Calculated properties

NiPtZn (space group C2/m) by DFT (r2SCAN) -> electric field gradient Vzz at Zn -2.22 ×10²¹ V/m², Zn quadrupolar asymmetry parameter ηQ 0.26, absolute value of the nuclear quadrupole coupling constant of zinc 6.55 MHz, frequency of the uppermost Zn NQR line 1.94 MHz
TiV5P6O24 (space group P1, triclinic) by r2SCAN+U -> electric field gradient Vzz at Ti -0.83 ×10²¹ V/m², Ti quadrupolar asymmetry parameter ηQ 0.64, absolute value of the nuclear quadrupole coupling constant of titanium 4.97 MHz, frequency of the uppermost Ti NQR line 1.02 MHz
AlInAg2Sr (space group Imm2, orthorhombic) by DFT (r2SCAN) -> electric field gradient Vzz at Sr -2.40 ×10²¹ V/m², Sr quadrupolar asymmetry parameter ηQ 0.26, absolute value of the nuclear quadrupole coupling constant of strontium 17.7 MHz, frequency of the uppermost Sr NQR line 2.93 MHz, electric field gradient Vzz at In 6.07 ×10²¹ V/m², In quadrupolar asymmetry parameter ηQ 0.21
WSc2CeO8 (space group Cmmm, orthorhombic) by DFT (r2SCAN) -> electric field gradient Vzz at W -3.36 ×10²¹ V/m², W quadrupolar asymmetry parameter ηQ 0.77
KRbHF (space group R3m, rhombohedral) by DFT (r2SCAN) -> electric field gradient Vzz at Rb -1.78 ×10²¹ V/m², Rb quadrupolar asymmetry parameter ηQ 0.00, absolute value of the nuclear quadrupole coupling constant of rubidium 5.76 MHz, frequency of the uppermost Rb NQR line 2.88 MHz, electric field gradient Vzz at K 0.80 ×10²¹ V/m², K quadrupolar asymmetry parameter ηQ 0.00
CsCr2TiO8 (space group C2/m) by r2SCAN+U -> electric field gradient Vzz at Cs -3.89 ×10²¹ V/m², Cs quadrupolar asymmetry parameter ηQ 0.23, absolute value of the nuclear quadrupole coupling constant of cesium 0.322 MHz, frequency of the uppermost Cs NQR line 0.069 MHz, electric field gradient Vzz at Cr 1.28 ×10²¹ V/m², Cr quadrupolar asymmetry parameter ηQ 0.53
YCuIn (space group P63/mmc) by DFT (r2SCAN) -> electric field gradient Vzz at Y -2.30 ×10²¹ V/m², Y quadrupolar asymmetry parameter ηQ 0.00, electric field gradient Vzz at Cu 4.82 ×10²¹ V/m², Cu quadrupolar asymmetry parameter ηQ 0.00, absolute value of the nuclear quadrupole coupling constant of copper 25.6 MHz, frequency of the uppermost Cu NQR line 12.8 MHz
Ti2NbCu2Zn5 (space group P4/mbm) by DFT (r2SCAN) -> electric field gradient Vzz at Ti 3.56 ×10²¹ V/m², Ti quadrupolar asymmetry parameter ηQ 0.06, absolute value of the nuclear quadrupole coupling constant of titanium 21.3 MHz, frequency of the uppermost Ti NQR line 4.56 MHz, electric field gradient Vzz at Nb 2.71 ×10²¹ V/m², Nb quadrupolar asymmetry parameter ηQ 0.00
ScY2Li3Te6 (space group C2/m, monoclinic) by r2SCAN+rVV10 -> electric field gradient Vzz at Y -0.34 ×10²¹ V/m², Y quadrupolar asymmetry parameter ηQ 0.45, electric field gradient Vzz at Sc -0.56 ×10²¹ V/m², Sc quadrupolar asymmetry parameter ηQ 0.31, absolute value of the nuclear quadrupole coupling constant of scandium 2.99 MHz, frequency of the uppermost Sc NQR line 0.634 MHz
Cu2ThKP2 (space group P-3m1, trigonal) by DFT (r2SCAN) -> electric field gradient Vzz at P -1.82 ×10²¹ V/m², P quadrupolar asymmetry parameter ηQ 0.00
Ga2Ir2MgY (space group P-3m1, trigonal) by DFT (r2SCAN) -> electric field gradient Vzz at Y -3.53 ×10²¹ V/m², Y quadrupolar asymmetry parameter ηQ 0.00, electric field gradient Vzz at Mg 1.63 ×10²¹ V/m², Mg quadrupolar asymmetry parameter ηQ 0.00, absolute value of the nuclear quadrupole coupling constant of magnesium 7.84 MHz, frequency of the uppermost Mg NQR line 2.35 MHz
Cu2MgCe2 (space group P4/mbm, tetragonal) by DFT (r2SCAN) -> electric field gradient Vzz at Mg 0.66 ×10²¹ V/m², Mg quadrupolar asymmetry parameter ηQ 0.03, absolute value of the nuclear quadrupole coupling constant of magnesium 3.16 MHz, frequency of the uppermost Mg NQR line 0.948 MHz, electric field gradient Vzz at Cu 5.28 ×10²¹ V/m², Cu quadrupolar asymmetry parameter ηQ 0.46
K6BrCl5 (space group C2/m) by r2SCAN+rVV10 -> electric field gradient Vzz at Br -0.156 ×10²¹ V/m², Br quadrupolar asymmetry parameter ηQ 0.21, absolute value of the nuclear quadrupole coupling constant of bromine 1.16 MHz, frequency of the uppermost Br NQR line 0.585 MHz
SnLiNa2Br6 (space group R3, rhombohedral) by r2SCAN+rVV10 -> electric field gradient Vzz at Li 0.01 ×10²¹ V/m², Li quadrupolar asymmetry parameter ηQ 0.00, absolute value of the nuclear quadrupole coupling constant of lithium 0.0096 MHz, frequency of the uppermost Li NQR line 0.0048 MHz, electric field gradient Vzz at Sn 0.154 ×10²¹ V/m², Sn quadrupolar asymmetry parameter ηQ 0.00
K5PdAuO2 (space group P4/mmm) by r2SCAN+rVV10 -> electric field gradient Vzz at O 6.28 ×10²¹ V/m², O quadrupolar asymmetry parameter ηQ 0.00, absolute value of the nuclear quadrupole coupling constant of oxygen 3.89 MHz, frequency of the uppermost O NQR line 1.17 MHz
Cr2LaP2 (space group I4/mmm, tetragonal) by DFT (r2SCAN) -> electric field gradient Vzz at La -3.54 ×10²¹ V/m², La quadrupolar asymmetry parameter ηQ 0.00, absolute value of the nuclear quadrupole coupling constant of lanthanum 17.6 MHz, frequency of the uppermost La NQR line 3.78 MHz, electric field gradient Vzz at Cr 2.68 ×10²¹ V/m², Cr quadrupolar asymmetry parameter ηQ 0.00
AlReSi (space group P4/nmm, tetragonal) by DFT (r2SCAN) -> electric field gradient Vzz at Re -24.5 ×10²¹ V/m², Re quadrupolar asymmetry parameter ηQ 0.00, absolute value of the nuclear quadrupole coupling constant of rhenium 1151 MHz, frequency of the uppermost Re NQR line 345 MHz, electric field gradient Vzz at Al -1.18 ×10²¹ V/m², Al quadrupolar asymmetry parameter ηQ 0.00
Np2SrS5 (space group P21/c, monoclinic) by DFT (r2SCAN) -> electric field gradient Vzz at Sr 3.91 ×10²¹ V/m², Sr quadrupolar asymmetry parameter ηQ 0.40, absolute value of the nuclear quadrupole coupling constant of strontium 28.9 MHz, frequency of the uppermost Sr NQR line 4.75 MHz
TbSeO3Cl (space group Pnma, orthorhombic) by DFT (r2SCAN) -> electric field gradient Vzz at Se -36.1 ×10²¹ V/m², Se quadrupolar asymmetry parameter ηQ 0.17, electric field gradient Vzz at Cl 5.17 ×10²¹ V/m², Cl quadrupolar asymmetry parameter ηQ 0.34, absolute value of the nuclear quadrupole coupling constant of chlorine 10.2 MHz, frequency of the uppermost Cl NQR line 5.20 MHz
ZnThAsN (space group R-3m, rhombohedral) by DFT (r2SCAN) -> electric field gradient Vzz at N -0.76 ×10²¹ V/m², N quadrupolar asymmetry parameter ηQ 0.00, absolute value of the nuclear quadrupole coupling constant of nitrogen 0.376 MHz, frequency of the uppermost N NQR line 0.282 MHz
Mg2Pd5Au2 (space group C2/m) by DFT (r2SCAN) -> electric field gradient Vzz at Mg 0.46 ×10²¹ V/m², Mg quadrupolar asymmetry parameter ηQ 0.39, absolute value of the nuclear quadrupole coupling constant of magnesium 2.20 MHz, frequency of the uppermost Mg NQR line 0.641 MHz
Ba3AgUS6 (space group R-3c) by r2SCAN+rVV10 -> electric field gradient Vzz at Ag -2.81 ×10²¹ V/m², Ag quadrupolar asymmetry parameter ηQ 0.00, electric field gradient Vzz at Ba 5.80 ×10²¹ V/m², Ba quadrupolar asymmetry parameter ηQ 0.96, absolute value of the nuclear quadrupole coupling constant of barium 33.1 MHz, frequency of the uppermost Ba NQR line 18.9 MHz
TiP2O7 (space group P21/c, monoclinic) by DFT (r2SCAN) -> electric field gradient Vzz at Ti -1.04 ×10²¹ V/m², Ti quadrupolar asymmetry parameter ηQ 0.77, absolute value of the nuclear quadrupole coupling constant of titanium 6.19 MHz, frequency of the uppermost Ti NQR line 1.24 MHz
PdNi3Rb2F12 (space group R-3m, rhombohedral) by r2SCAN+U -> electric field gradient Vzz at Rb 1.12 ×10²¹ V/m², Rb quadrupolar asymmetry parameter ηQ 0.02, absolute value of the nuclear quadrupole coupling constant of rubidium 3.61 MHz, frequency of the uppermost Rb NQR line 1.80 MHz, electric field gradient Vzz at Ni 7.67 ×10²¹ V/m², Ni quadrupolar asymmetry parameter ηQ 0.13
CaAu2Ge2 (space group I4/mmm) by DFT (r2SCAN) -> electric field gradient Vzz at Ca -0.16 ×10²¹ V/m², Ca quadrupolar asymmetry parameter ηQ 0.01, absolute value of the nuclear quadrupole coupling constant of calcium 0.157 MHz, frequency of the uppermost Ca NQR line 0.034 MHz, electric field gradient Vzz at Ge 1.92 ×10²¹ V/m², Ge quadrupolar asymmetry parameter ηQ 0.00
TiLi5P3 (space group C2/c, monoclinic) by DFT (r2SCAN) -> electric field gradient Vzz at Ti -2.01 ×10²¹ V/m², Ti quadrupolar asymmetry parameter ηQ 0.63, absolute value of the nuclear quadrupole coupling constant of titanium 12.0 MHz, frequency of the uppermost Ti NQR line 2.47 MHz
GeTeCl (space group P-1, triclinic) by r2SCAN+rVV10 -> electric field gradient Vzz at Ge -5.96 ×10²¹ V/m², Ge quadrupolar asymmetry parameter ηQ 0.69, absolute value of the nuclear quadrupole coupling constant of germanium 28.3 MHz, frequency of the uppermost Ge NQR line 4.52 MHz, electric field gradient Vzz at Te 53.9 ×10²¹ V/m², Te quadrupolar asymmetry parameter ηQ 0.08
Co9ScLa2 (space group R-3m, rhombohedral) by DFT (r2SCAN) -> electric field gradient Vzz at La -10.7 ×10²¹ V/m², La quadrupolar asymmetry parameter ηQ 0.00, absolute value of the nuclear quadrupole coupling constant of lanthanum 53.2 MHz, frequency of the uppermost La NQR line 11.4 MHz, electric field gradient Vzz at Sc 3.87 ×10²¹ V/m², Sc quadrupolar asymmetry parameter ηQ 0.00
Sc2CeRb2Se6 (space group C2/m, monoclinic) by r2SCAN+rVV10 -> electric field gradient Vzz at Rb -5.47 ×10²¹ V/m², Rb quadrupolar asymmetry parameter ηQ 0.08, absolute value of the nuclear quadrupole coupling constant of rubidium 17.7 MHz, frequency of the uppermost Rb NQR line 8.84 MHz, electric field gradient Vzz at Ce 5.45 ×10²¹ V/m², Ce quadrupolar asymmetry parameter ηQ 0.01
NaLi2NiCO7P (space group P21, monoclinic) by r2SCAN+U -> electric field gradient Vzz at Na 1.16 ×10²¹ V/m², Na quadrupolar asymmetry parameter ηQ 0.92, absolute value of the nuclear quadrupole coupling constant of sodium 2.91 MHz, frequency of the uppermost Na NQR line 1.64 MHz, electric field gradient Vzz at Ni 3.20 ×10²¹ V/m², Ni quadrupolar asymmetry parameter ηQ 0.25
Rh6Sc2P (space group Fm-3m, cubic) by DFT (r2SCAN) -> electric field gradient Vzz at Sc 0.00 ×10²¹ V/m², electric field gradient Vzz at Rh -1.38 ×10²¹ V/m², Rh quadrupolar asymmetry parameter ηQ 0.00, electric field gradient Vzz at P 0.00 ×10²¹ V/m²
BiSb5 (space group Cc, monoclinic) by r2SCAN+rVV10 -> electric field gradient Vzz at Bi -6.42 ×10²¹ V/m², Bi quadrupolar asymmetry parameter ηQ 0.58, absolute value of the nuclear quadrupole coupling constant of bismuth 65.5 MHz, frequency of the uppermost Bi NQR line 10.6 MHz